a K2AgVS4(010) slab [Fddd, no. 70] (6.4 Å slab) was studied in HISS, where its electron affinity equals 2.95 eV.
A two-dimensional (2D) nanosheet of InGaS2 [P63mc, no. 186] (2-layer) was studied in r²SCAN+D3(BJ) (remark: doubtful), where its electron affinity equals 4.76 eV.